Simulation summary

We ran DFT-r2SCAN on AuAgSe2 in P21/c and found that its shear modulus G is 14 GPa and its E is 38 GPa.
We ran r2SCAN+rVV10 on BeAl2SiN4 in I-42m and found that its shear modulus G is 149 GPa and its E is 365 GPa.
When PtRhSr4 in C2/c is calculated with DFT-r2SCAN, the shear modulus G is 13 GPa and the E is 35 GPa.
We ran DFT-r2SCAN on TaZr5C6 in C2/m and found that its shear modulus G is 190 GPa and its E is 454 GPa.
When Ga2Ca2O5 in Ima2 is calculated with DFT-r2SCAN, the shear modulus G is 69 GPa and the E is 178 GPa.
We ran DFT-r2SCAN on HoNi3Be2 in P6/mmm and found that its shear modulus G is 85 GPa and its E is 215 GPa.
We ran DFT-r2SCAN on HfFeAl in Amm2 and found that its shear modulus G is 88 GPa and its E is 216 GPa.
We ran r2SCAN+rVV10 on CsSmCdSe3 in Cmcm and found that its shear modulus G is 17 GPa and its E is 42 GPa.
We ran r2SCAN+U on FeYBa2O5 in P21/c and found that its shear modulus G is 41 GPa and its E is 106 GPa.
We ran DFT-r2SCAN on Rh6SrAs4 in P-6m2 and found that its shear modulus G is 67 GPa and its E is 178 GPa.
When wolframite-type MoMnO4 in P2/c is calculated with r2SCAN+U+rVV10, the shear modulus G is 47 GPa and the E is 126 GPa.
When Sc2AlB6 in Pbam is calculated with DFT-r2SCAN, the shear modulus G is 181 GPa and the E is 416 GPa.
When ScHfRh2 in I4/mmm is calculated with DFT-r2SCAN, the shear modulus G is 41 GPa and the E is 114 GPa.
When AlCr3C2 in P-6m2 is calculated with DFT-r2SCAN, the shear modulus G is 105 GPa and the E is 256 GPa.
When Al3Co7 in C2/m is calculated with DFT-r2SCAN, the shear modulus G is 108 GPa and the E is 271 GPa.
When Pt3RhSb8 in P2/m is calculated with r2SCAN+rVV10, the shear modulus G is 56 GPa and the E is 146 GPa.
When Ti3O5 in C2/m is calculated with DFT-r2SCAN, the shear modulus G is 82 GPa and the E is 215 GPa.
When sigma-phase AlTa2 is calculated with DFT-r2SCAN, the shear modulus G is 107 GPa and the E is 270 GPa.
We ran DFT-r2SCAN on Ru6CaP4 in P-6m2 and found that its shear modulus G is 108 GPa and its E is 282 GPa.
We ran r2SCAN+rVV10 on MgBi4Te7 in P-3m1 and found that its shear modulus G is 19 GPa and its E is 47 GPa.
When Ba5As3O in I4/mcm is calculated with DFT-r2SCAN, the shear modulus G is 22 GPa and the E is 53 GPa.
When Rh3Y2Ge in R-3m is calculated with DFT-r2SCAN, the shear modulus G is 55 GPa and the E is 147 GPa.
We ran r2SCAN+U on FeCuNa2O4 in P2/m and found that its shear modulus G is 80 GPa and its E is 198 GPa.
When 1T-TiTe2 in P-3m1 is calculated with DFT-r2SCAN, the shear modulus G is 15 GPa and the E is 37 GPa.